{"compound": "Co2AlSi", "space_group": "Fm-3m, cubic", "method": "MACE-MPA-0 (machine-learned potential)", "remark": "without LO-TO splitting", "highest zone-center phonon [cm⁻¹]": 362}
{"compound": "InGaBP3", "space_group": "Imm2", "system": "on the lattice of InGaBAs3", "method": "r²SCAN", "calculated smallest direct gap [eV]": 0.667}
{"compound": "MgSn3S2Se2", "space_group": "R-3m, rhombohedral", "method": "PBEsol", "density of states within about 0.2 eV of the Fermi level [states/eV per atom]": 0.052}
{"compound": "CsIF6", "space_group": "R-3", "system": "-2% biaxial strain in the (10-10) plane", "method": "r²SCAN", "calculated smallest direct gap [eV]": 4.374}
{"compound": "Li4Ag3AuS4", "space_group": "C2/m, monoclinic", "method": "HSE06", "remark": "doubtful: it includes the strain energy of another functional's geometry", "energy of mixing from LiAgS and LiAuS in the Cmme structure [meV/atom]": -4.673}
{"compound": "Sr2GeO4", "space_group": "Ama2", "system": "-3% biaxial strain in the (010) plane, other dimensions held", "method": "r2SCAN0", "calculated smallest direct gap [eV]": 6.178}
{"compound": "Sc2Te", "space_group": "I4/mmm", "system": "+3% biaxial strain in the (001) plane, other dimensions held", "method": "PBEsol", "lowest optical phonon at the zone centre (negative if imaginary) [cm⁻¹]": 81.76}
{"compound": "RbNa2Sc3Te6", "space_group": "Cm, monoclinic", "method": "LDA", "hole mass (harmonic mean over directions) [m_e]": 0.262}
{"compound": "SrPb2SnO", "space_group": "P4/mmm, tetragonal", "method": "PBEsol", "elastic constant C44 [GPa]": 28.29, "Poisson's ratio (Hill average)": 0.272, "longitudinal speed of sound in a polycrystal [km/s]": 3.404, "transverse speed of sound in a polycrystal [km/s]": 1.907, "elastic Debye temperature [K]": 216.2}
{"compound": "CrB-type yttrium monosilicide", "system": "under uniaxial strain of +0.8% in the [100] direction", "method": "LDA", "volume [Å³ per atom]": 21}
{"compound": "Sc2Pd2AgAu", "space_group": "Amm2", "method": "HSE06", "volume [Å³ per atom]": 18}
{"compound": "NbVAu2", "space_group": "P4/mmm, tetragonal", "system": "+0.75% equibiaxial strain in (110)", "method": "PBEsol", "density of states within about 0.2 eV of the Fermi level [states/eV per atom]": 1.102, "mean Fermi velocity [10⁵ m/s]": 3.546, "energy relative to the unstrained cell [meV/atom]": 1.915, "mean in-plane stress, positive in tension [GPa]": 2.410}